Computed values

| Formula | Case | Theory | Remark | Calculated center of gravity of the majority-spin in-gap impurity band relative to the valence-band maximum [eV] | Calculated bottom of the majority-spin impurity band in the band gap, measured from the valence band maximum [eV] | Calculated in-gap IB maximum, E_max − Ev (majority spin) [eV] | Filling fraction of the dopant-induced majority-spin band in the gap [%] | Percentage fluorine character of the dopant-induced in-gap band in the majority spin channel [%] | Projection of the spin-up (majority) in-gap impurity band onto the atoms adjacent to F [%] |
|---|---|---|---|---|---|---|---|---|---|
| 2H-WS2 (P63/mmc) with F on 6.25% of the S sites (2.3×10²¹ cm⁻³) | bulk layered crystal, periodic array of neutral dopants, at the undoped r2SCAN+rVV10 lattice, site symmetry m, no spin-orbit coupling | r²SCAN on r²SCAN+rVV10 geometries | not checked against measurements; another form is close in energy, and other methods may prefer it | 0.24 | 0.06 | 0.37 | 100 | 7 | 74 |